First-principles data

TaAlCoCu3 (R3m) | PET-OMat-S (machine-learned potential) | highest Gamma-point phonon wavenumber of the calculated cell: 391.3 cm^-1